DFT results

Compound & Symmetry & System & Method & Remark & Result \\
\hline
monoclinic HfO2 & P21/c & Se on O's site, charge +3, spin 1/2, on the O site with 3 Hf at a mean 2.08 Å, about C1 symmetry, nucleus: O with 1 Se at 1.98 Å and 3 Hf at 2.13 to 2.24 Å, 1.98 Å from the atom with the most spin & DFT-HSE06 & this charge is never the stable one & isotropic ¹⁷O hyperfine coupling a -23.3 MHz; axial ¹⁷O hyperfine coupling b (A∥ = a + 2b) -15.9 MHz; quadrupole coupling eQVzz/h of ¹⁷O -5.30 MHz; field-gradient asymmetry η 0.14; net spin on the atom (in its Voronoi cell) 0.093 electrons; net s spin on the atom (in its PAW sphere) 0.003 electrons \\
baddeleyite (ZrO$_{2}$) & - & $\mathrm{Hf_{Zr}}$-$\mathrm{C_{O}}$ associate, charge +3, spin 1/2, on the O site with 3 Zr at a mean 2.09 Å, about C1 symmetry, nucleus: O with 3 Zr at 2.14 to 2.20 Å and 1 Hf at 2.30 Å, 2.54 Å from the atom with the most spin & r2SCAN on HSE06 geometries & in a test radical the isotropic part was over 25% off the all-electron value & isotropic ¹⁷O hyperfine coupling a -14.9 MHz; axial ¹⁷O hyperfine coupling b (A∥ = a + 2b) -3.27 MHz \\
α-Al2O3 & R-3c & Mg on Al's site next to N on O's site, charge -1, spin 1/2, about C1 symmetry, nucleus: O with 4 Al at 1.85 to 1.98 Å, 2.63 Å from the atom with the most spin & DFT-HSE06 & - & isotropic ¹⁷O hyperfine coupling a -9.69 MHz; axial ¹⁷O hyperfine coupling b (A∥ = a + 2b) -5.52 MHz; quadrupole coupling eQVzz/h of ¹⁷O 2.44 MHz; field-gradient asymmetry η 0.49; net spin on the atom (in its Voronoi cell) 0.030 electrons; net s spin on the atom (in its PAW sphere) 0.001 electrons \\